Simulation summary

Calculations on a (100) slab of Ni4GeSi (space group Pmn21) (7.5-Å-thick slab) with BLYP (remark: doubtful: it includes the strain energy of another functional's geometry) yield a surface energy per unit area of 0.82 J/m2.
Calculations on a (11-20) slab of Np2NSb (space group R-3m) (6.7-Å-thick slab) with PBEsol yield a density of states within about 0.2 eV of the Fermi energy of 3.039 states/eV per atom and a spin polarisation near the Fermi level of 77.06 %.
Calculations on Mn on the Pd site (site 3 of 4) in keithconnite (Pd20Te7) (sublattice concentration 1/20) with HSE06 yield an energy of substitution of -0.28 eV.
Calculations on a (100) slab of ZrNbNiSi2 (space group C2/m) (8.7-Å-thick slab) with optB88-vdW yield a workfunction of 3.62 eV.
Calculations on a (010) slab of CsZnInP2 (space group C2/m) (8.3-Å-thick slab) with r2SCAN+D3(BJ)-ATM yield an electron affinity (EA) of 2.88 eV.
With PET-MAD-S 1.6 (machine-learned potential), we obtain for a (110) slab of ScZrRuIn (space group P4mm) (9.1-Å-thick slab) a surface energy per unit area of 1.45 J/m2.
Calculations on a (100) film of Zr2Ge (about 8 Å thick, with Si for the outermost Ge) with PBEsol yield a density of states within about 0.2 eV of the Fermi energy of 1.198 states/eV per atom.
With r2SCAN, we obtain for Ag on the Cu site (next to 8 Cu) in D03 Cu3Al (sublattice concentration 1/24) a density of states within about 0.4 eV of the Fermi energy of 0.264 states/eV per atom.